Calculated properties

crystal & symmetry & system & observed & method & calculated lowest direct bandgap [eV] \\
\hline
Al1 As3 In5 P3 & P3m1 & - & - & HSE06@PBE & 1.043 \\
Ga1 In1 O3 & R3c & keeping the InAlO$_{3}$ lattice & unstrained Ga1 In1 O3 (β-Ga2O3 type, C2/m): band gap 3.3 eV (approximate) & rSCAN & 2.811 \\
O4 Si1 Sn1 & Cmmm & - & - & PBE0@PBE & 4.749 \\
LiAlS2 & P3m1 & -1.5% biaxial strain in the (0001) plane & - & GW (G0W0 from PBE) & 3.388 \\
C1 Ga2 S1 & R3m & +2% strain along the [0001] axis, no transverse cell relaxation & - & PBE+D3(BJ)+SOC & 1.136 \\
Ga1 In3 S1 Se3 & P3m1 & biaxially strained by -4.5% in the (0001) plane, cell otherwise fixed & - & DFT-LDA & 1.065 \\
Cs4HFBr2 & Cmmm & - & - & PW91 & 3.451 \\
Mg2CdSn5Se8 & Pm & - & - & rev-vdW-DF2 & 0.722 \\